| Crystal | Functional | Remark | Result |
|---|---|---|---|
| Im-3m Nb(110)/Pnma Ca2Sn(100) interface | r2SCAN+rVV10 | - | d_min (film–substrate) 2.70 Å; interfacial dipole energy 2.51 eV |
| P63/mmc Re(0001)/F-43m BeSe(111)A interface | r2SCAN+rVV10 | this method failed a lab check: work of separation | W_sep 1.64 J/m² |
| Pnma Ir2Si(010) on Ama2 Sr2GeSe4(100) | r2SCAN+rVV10 | this method failed a lab check: work of separation | W_sep 1.00 J/m² |
| Cmcm Ca3VN3(001)/F-43m GaAs(110) interface | r2SCAN+rVV10 | - | W_sep 1.31 J/m²; d_min (film–substrate) 2.02 Å; interfacial dipole energy -1.68 eV |